DFT results

At the HSE06 level, a H interstitial (H_i) in diamond cubic silicon (net spin 1 μB at charge 0 and 0 μB at charge -1, in a metastable form at charge 0) (remark: one charge is never the lowest (negative U); such energies were too low in their lab check) shows a vertical emission energy if radiative (electron capture at charge 0) of 0.50 eV, a vertical photoionization energy (electron release from charge -1) of 0.80 eV, a vertical emission energy if radiative (hole capture at charge -1) of 0.34 eV and a vertical photoionization energy (hole release from charge 0) of 0.64 eV. According to HSE06, Cr on Si's site in β-Si3N4 (P63/m) (net spin 1 μB at charge +1 and 2 μB at charge 0) (remark: such energies were too low in their lab check) has a vertical emission energy if radiative (electron capture at charge +1) of 4.56 eV and a vertical photoionization energy (hole release from charge +1) of 1.21 eV. At the HSE06 level, interstitial Ta in monoclinic HfO2 (P21/c) (net spin 1 μB at charge +4 and 0 μB at charge +3) (remark: the spin is unsure; an unsure charge correction; such energies were too low in their lab check) shows a vertical emission energy if radiative (electron capture at charge +4) of 1.87 eV and a vertical photoionization energy (electron release from charge +3) of 3.43 eV.